VTe2 (#186), at 1 GPa; rev-vdW-DF2; density of states within about 0.2 eV of the Fermi energy 0.691 states/eV per atom; spin polarisation near the Fermi level -0.93 %; local orbital moment on the most magnetic species -0.012 Bohr magnetons
Cu2Se3 (Cmcm), +2.4% biaxial strain in the (010) plane, other dimensions held; LDA; density of states within about 0.2 eV of the Fermi energy 0.525 states/eV per atom
TiSi2-type TiGe2, uniaxial strain ∥ [010]: -3%; PBEsol; density of states within about 0.2 eV of the Fermi energy 0.360 states/eV per atom; E(ε) − E(0) 13.05 meV/atom; uniaxial stress (+ tensile, − compressive) -8.891 GPa
LiTi3O6 (#8); AM05; density of states within about 0.2 eV of the Fermi energy 0.557 states/eV per atom; spin polarisation near the Fermi level 49.14 %; maximum site-projected spin moment 0.377 Bohr magnetons
HgCu7 (#225); HSE06; density of states within about 0.2 eV of the Fermi energy 0.231 states/eV per atom
FePd3Ag (#63); MGGAC; density of states within about 0.2 eV of the Fermi energy 0.482 states/eV per atom; spin polarisation near the Fermi level -53.20 %; maximum site-projected spin moment 3.507 Bohr magnetons
ordered In0.75Ga0.25Sb (#123); MS-B86bl (remark: doubtful); density of states within about 0.2 eV of the Fermi energy 0.598 states/eV per atom
MoPd7 (I4/mmm), -2.25% biaxial strain in the (100) plane, other dimensions held; HSE06; density of states within about 0.2 eV of the Fermi energy 0.617 states/eV per atom; E(ε) − E(0) 21.34 meV/atom; ⟨σ_∥⟩ (tension positive) -10.89 GPa
URhGa5 (#123), uniaxial strain ∥ [100]: +1.6%; MS1; density of states within about 0.2 eV of the Fermi energy 0.583 states/eV per atom
AlB2-type NbB2 (P6/mmm), +4.5% shear strain between [1-100] and [11-20]; HSE06; density of states within about 0.2 eV of the Fermi energy 0.275 states/eV per atom; average Fermi velocity 10.09 10⁵ m/s
Nb2CoNi2Si4 (#156); vdW-DF-cx; density of states within about 0.2 eV of the Fermi energy 0.779 states/eV per atom
WSbBi (#139); r2SCAN+rVV10; density of states within about 0.2 eV of the Fermi energy 0.411 states/eV per atom
Ag3In5 (Cm); r2SCAN (remark: doubtful); density of states within about 0.2 eV of the Fermi energy 0.279 states/eV per atom
full-Heusler Co2MnGa, uniaxial strain ∥ [110]: -0.8%; MGGAC; density of states within about 0.2 eV of the Fermi energy 0.670 states/eV per atom; average Fermi velocity 2.311 10⁵ m/s; spin polarisation near the Fermi level 11.29 %; maximum site-projected spin moment 3.112 Bohr magnetons; vs experimental value: unstrained Co2MnGa (L21, Fm-3m): ordered moment = 3 μB (for Mn)
Pt2CuZn (#47); HSEsol; density of states within about 0.2 eV of the Fermi energy 0.240 states/eV per atom; average Fermi velocity 10.90 10⁵ m/s
Pt3CoGe4 (#6); r2SCAN; density of states within about 0.2 eV of the Fermi energy 0.319 states/eV per atom; Voigt–Reuss–Hill shear modulus 71.27 GPa; VRH-averaged elastic modulus E 187.0 GPa; Hill-averaged Poisson ratio 0.312; aggregate compressional wave velocity V_P 4.558 km/s; polycrystalline shear wave velocity 2.384 km/s
ordered ScSe0.2S0.8 (#71); r2SCAN; density of states within about 0.2 eV of the Fermi energy 0.545 states/eV per atom
RuPd2NiSi4 (#6); N12-SX; density of states within about 0.2 eV of the Fermi energy 0.146 states/eV per atom
InBi (#187), uniaxial strain ∥ [0001]: -2%; HSE06 (remark: doubtful: the k-mesh, or the interpolation on it, may be too coarse); density of states within about 0.2 eV of the Fermi energy 0.457 states/eV per atom
L12 PtNi3, +2% biaxial strain parallel to (111), zero out-of-plane strain; TM; density of states within about 0.2 eV of the Fermi energy 1.399 states/eV per atom; average Fermi velocity 2.665 10⁵ m/s; spin polarisation near the Fermi level -71.88 %; maximum site-projected spin moment 0.787 Bohr magnetons; E(ε) − E(0) 14.49 meV/atom; ⟨σ_∥⟩ (tension positive) 10.25 GPa
ordered CaMg0.5Hg0.5As2 (#119), cell parameters taken from Ba2MgHgAs4; AM05; density of states within about 0.2 eV of the Fermi energy 0.303 states/eV per atom
MnRuRhGe (F-43m), -1% biaxial strain in the (001) plane; LDA; density of states within about 0.2 eV of the Fermi energy 0.579 states/eV per atom; average Fermi velocity 2.209 10⁵ m/s; spin polarisation near the Fermi level 94.48 %; maximum site-projected spin moment 3.131 Bohr magnetons; E_MAE (easy axis > 0) 0.023 meV/atom; K_u 0.281 MJ/m³
Pd5Ag2Sb (I4/mmm); PBEsol; density of states within about 0.2 eV of the Fermi energy 0.452 states/eV per atom
SrNiCu4 (#187); r2SCAN; density of states within about 0.2 eV of the Fermi energy 0.320 states/eV per atom
TaWCo6 (#25), (001) in-plane biaxial strain of -1%; PBEsol; density of states within about 0.2 eV of the Fermi energy 0.944 states/eV per atom; spin polarisation near the Fermi level -2.07 %; maximum site-projected spin moment 0.595 Bohr magnetons; E(ε) − E(0) 3.657 meV/atom; ⟨σ_∥⟩ (tension positive) -5.047 GPa
YAg2Ga2 (I4/mmm), at 7.5 GPa; r2SCAN; density of states within about 0.2 eV of the Fermi energy 0.463 states/eV per atom
BaIrF6 (#166), uniaxial strain ∥ [11-20]: +3%; r2SCAN; density of states within about 0.2 eV of the Fermi energy 0.695 states/eV per atom; spin polarisation near the Fermi level -99.97 %; maximum site-projected spin moment 0.723 Bohr magnetons; uniaxial stress (+ tensile, − compressive) 1.824 GPa
MoRu2Ni (P4/mmm); WC; density of states within about 0.2 eV of the Fermi energy 0.697 states/eV per atom; average Fermi velocity 4.439 10⁵ m/s
Sc4W3S (#65); BEEF-vdW; density of states within about 0.2 eV of the Fermi energy 0.819 states/eV per atom
Pt2NiSi3 (#160); HSE06; density of states within about 0.2 eV of the Fermi energy 0.298 states/eV per atom
Ca4MgIn3 (#166); LDA; density of states within about 0.2 eV of the Fermi energy 0.483 states/eV per atom
V2AuAl (#139); HSE06; density of states within about 0.2 eV of the Fermi energy 0.391 states/eV per atom